Calculated properties

Calculations on a free-standing (111) film of 4 cation layers cut from polar orthorhombic (Pca21) ZrO2 (polar axis c, with 1 × (F⁻ added on the positive face and O replaced by F on the negative face) per 46 Å² cell) with one-shot HSE06 on r2SCAN+rVV10 orbitals and geometries (remark: not checked against measurements; the k-mesh can miss a band edge) yield an electron affinity χ of the positively poled surface, referenced to the bulk conduction band minimum of 2.69 eV and an electron affinity E_vac − EC (bulk EC, surface with negative bound polarization charge) of 2.38 eV.